With DFT-PBEsol, we obtain for monoclinic InCuO (P2/c) an electronic DOS in a window of about ±0.4 eV centered on the Fermi energy of 0.240 states/eV per atom.
With PET-OMat-S (machine-learned potential), we obtain for orthorhombic Ce2GaSb4As (Cmmm) a v_t (polycrystal) of 1.541 km/s and a Θ_D (elastic) of 176.6 K.
Calculations on tetragonal CsRbPb2I6 (P4/mmm) (pressurized to 3 GPa) with DFT-PBEsol yield an a-axis lattice constant of 5.992 Å, a unit-cell edge length c of 11.99 Å, a crystallographic density D_x of 5.375 g/cc, an average nearest-neighbor distance of 3.239 Å, a shortest bond length from Rb to its first coordination sphere of 4.165 Å and a maximum first-shell bond length around rubidium of 4.237 Å.
With optB88-vdW, we obtain for tetragonal Li2PbNAs (P4/mmm) (+0.5% biaxial strain parallel to (001)) an electronic DOS in a window of about ±0.2 eV centered on the Fermi energy of 0.658 states/eV per atom, an elastic strain energy of 0.373 meV atom⁻¹ and an average in-plane stress (tensile positive) of 0.707 GPa.
With DFT (LDA), we obtain for tetragonal Cd2SSe (P-4m2) a directionally averaged hole effective mass (harmonic mean) of 0.164 m₀.
Calculations on a freestanding sheet of ZrSSe (strained -0.8% along both in-plane axes) with WC yield a valence band maximum below the vacuum level of 5.7 eV.
Calculations on tetragonal BaTiO3 (P4mm) (-1.2% uniaxial strain along [110]) with SevenNet-l3i5 (machine-learned potential) yield an elastic strain energy of 1.349 meV atom⁻¹ and an applied uniaxial stress (σ > 0 for tension) of -2.671 GPa.
With MACE-MPA-0 (machine-learned potential), we obtain for monoclinic Na2CO3 (C2/m) (ε_biax = +2.4% in the (001) plane, all other strains zero) an elastic strain energy of 5.688 meV atom⁻¹ and an average in-plane stress (tensile positive) of 2.926 GPa.